DFT results

* tetragonal SrPdGa<sub>3</sub> in I4mm, No. 107, fixed SrPdAl<sub>3</sub> cell: r2SCAN meta-GGA electronic density of states near the Fermi level (within about 0.2 eV) 0.395 states/eV per atom, free-carrier plasma energy averaged over all directions 5.747 eV, in-plane Drude plasma frequency 5.981 eV, c-axis Drude plasma frequency 5.247 eV, product of resistivity and electron mean free path, averaged over directions 12.59 10⁻¹⁶ Ω m², basal-plane ρλ 11.32 10⁻¹⁶ Ω m²
* Ga3Al2AsSb4 in R3m, -2.4% uniaxial strain along [0001], other dimensions held: SCAN electronic density of states near the Fermi level (within about 0.2 eV) 0.042 states/eV per atom
* trigonal TiWSSe<sub>3</sub> in P3m1, No. 156: DFT-LDA electronic density of states near the Fermi level (within about 0.2 eV) 0.342 states/eV per atom
* Gd2B in R-3m: HSE06 hybrid DFT electronic density of states near the Fermi level (within about 0.2 eV) 0.468 states/eV per atom, spin polarization around the Fermi energy -13.81 %, G<sub>Hill</sub> 19.12 GPa, aggregate Young's modulus Y (VRH) 50.04 GPa, C<sub>11</sub> 73.33 GPa, C<sub>12</sub> 48.19 GPa
* trigonal Nb<sub>2</sub>CuCS<sub>2</sub> in P3m1, No. 156, -0.5% isotropic strain within the (11-20) plane: r2SCAN+SOC electronic density of states near the Fermi level (within about 0.2 eV) 0.244 states/eV per atom, E<sub>strained</sub> − E<sub>unstrained</sub> 0.744 meV/atom, average in-plane stress (tensile positive) -1.634 GPa
* tetragonal BaEu<sub>4</sub>La in P4/mmm, No. 123: HSE06 hybrid DFT electronic density of states near the Fermi level (within about 0.2 eV) 1.068 states/eV per atom, spin polarization around the Fermi energy 19.41 %, G<sub>Hill</sub> 7.05 GPa, aggregate Young's modulus Y (VRH) 17.79 GPa, C<sub>11</sub> 27.89 GPa, C<sub>12</sub> -0.98 GPa
* cubic CmNi<sub>2</sub> in Fd-3m, No. 227: PBEsol+SOC (remark: not the ground state) electronic density of states near the Fermi level (within about 0.2 eV) 0.431 states/eV per atom, highest spin magnetic moment among all atomic sites 6.266 μ_B, largest single-atom μ<sub>orb</sub> (magnitude) 0.111 μ_B
* FeB-type TiSi in Pnma, +1.12% shear strain between [100] and [010]: r2SCAN meta-GGA electronic density of states near the Fermi level (within about 0.2 eV) 0.276 states/eV per atom, E<sub>strained</sub> − E<sub>unstrained</sub> 0.890 meV/atom, shear stress 1.720 GPa
* tetragonal TiIrGeSi in P4mm, No. 99, fixed RuIrGeSi cell: r2SCAN meta-GGA electronic density of states near the Fermi level (within about 0.2 eV) 0.448 states/eV per atom, Fermi velocity averaged over the Fermi surface 4.303 10⁵ m/s, free-carrier plasma energy averaged over all directions 4.866 eV, in-plane Drude plasma frequency 5.073 eV, c-axis Drude plasma frequency 4.423 eV, product of resistivity and electron mean free path, averaged over directions 12.56 10⁻¹⁶ Ω m²
* tetragonal Ba<sub>2</sub>VS<sub>2</sub>Se<sub>2</sub> in I4/mmm, No. 139: PBEsol+SOC electronic density of states near the Fermi level (within about 0.2 eV) 0.458 states/eV per atom, highest spin magnetic moment among all atomic sites 0.980 μ_B, largest single-atom μ<sub>orb</sub> (magnitude) 0.032 μ_B
* cubic ScCdNi<sub>4</sub> in F-43m, No. 216, +2% strain applied along the [001] axis: WC electronic density of states near the Fermi level (within about 0.2 eV) 0.702 states/eV per atom, E<sub>strained</sub> − E<sub>unstrained</sub> 2.923 meV/atom, stress along the uniaxial loading direction (positive for tension) 3.385 GPa
* cubic ScCu<sub>3</sub> in Fm-3m, No. 225: HISS electronic density of states near the Fermi level (within about 0.2 eV) 0.485 states/eV per atom, Fermi velocity averaged over the Fermi surface 6.869 10⁵ m/s